DFT results

With GW (G0W0@PBE), we obtain for trigonal Ga₃P₂As (#156) a calculated direct gap Eg,dir of 1.835 eV.
With PW91, we obtain for tetragonal Na₃AuBr₄ (#139) a calculated direct gap Eg,dir of 1.991 eV.
With DFT-HSE06, we obtain for a sheet of Pb2SSe a calculated direct gap Eg,dir of 1.977 eV.
Calculations on ilmenite-type lithium tantalate with RPBE yield a calculated direct gap Eg,dir of 4.491 eV. In experiments on LiTaO3 (R3c), the smallest direct gap is 4.9 eV (298 K).
Calculations on InAl3O6 (R3) with DFT-HSE06 yield a calculated direct gap Eg,dir of 5.303 eV.
Calculations on hexagonal Rb₃Cl₂Br (#187) with GW (G0W0@LDA) yield a calculated direct gap Eg,dir of 6.771 eV.
Calculations on rhombohedral CdZnSn₂O₆ (#146) (under +2.25% shear between [1-100] and [0001]) with DFT-PBE yield a calculated direct gap Eg,dir of 1.427 eV.
Calculations on Pb2HfTiO6 (Amm2) with mBJ yield a calculated direct gap Eg,dir of 3.475 eV.
With HSE06@PBE, we obtain for orthorhombic Ag₅PS₄Cl₂ (#38) ((010) biaxial strain, ε = -0.8%) a calculated direct gap Eg,dir of 2.833 eV.
Calculations on tetragonal CdGePb₂O₄ (#107) with rVV10 yield a calculated direct gap Eg,dir of 0.822 eV.
Calculations on cubic Sc₂Ti₂O₇ (#227) with DFT-PBE yield a calculated direct gap Eg,dir of 2.336 eV.
Calculations on orthorhombic Ca₂SrTi₃O₉ (#38) (uniaxial [100] strain of -1.5%) with DFT-PBE yield a calculated direct gap Eg,dir of 2.495 eV.
With PW91, we obtain for pyrochlore La2Ti2O7 (Fd-3m) (+3% biaxial strain in the (001) plane) a calculated direct gap Eg,dir of 2.599 eV. Experimentally, unstrained La2Ti2O7 (P21) has an optical gap of 4.0 eV.
Calculations on tetragonal CaZnO₂ (#115) with HSE06@PBE yield a calculated direct gap Eg,dir of 3.542 eV.
Calculations on AgLiTaNbO6 (R3) with HSE06@PBE yield a calculated direct gap Eg,dir of 4.592 eV.
Calculations on Ge5Si3 (P3m1) (+1.6% uniaxial strain along [1-100]) with DFT-PBE yield a calculated direct gap Eg,dir of 0.150 eV.
With DFT-HSE06, we obtain for rhombohedral BiSb₃S₆ (#160) a calculated direct gap Eg,dir of 0.651 eV.
With HSE06@PBE, we obtain for HfGeO4 (Cmmm) (-1.6% biaxial strain in the (010) plane) a calculated direct gap Eg,dir of 3.686 eV.
Calculations on ScPO4 (I-4) (+2.4% biaxial strain in the (001) plane, other dimensions held) with DFT-PBE yield a calculated direct gap Eg,dir of 4.932 eV.
With DFT-r2SCAN, we obtain for HfSSe (R3m) a calculated direct gap Eg,dir of 1.328 eV.
Calculations on NaLiB2F8 (Amm2) (-0.5% biaxial strain in the (010) plane) with HSE06@PBE yield a calculated direct gap Eg,dir of 10.76 eV.
Calculations on trigonal Zn₂STe (#156) (P = 0.5 GPa) with HSE06@PBE yield a calculated direct gap Eg,dir of 1.027 eV.
With SCAN, we obtain for rhombohedral In₃GaAl₃As₇ (#160) a calculated direct gap Eg,dir of 0.393 eV.
With GLLB-SC, we obtain for trigonal MgCd₃Se₂Te₂ (#156) a calculated direct gap Eg,dir of 1.071 eV.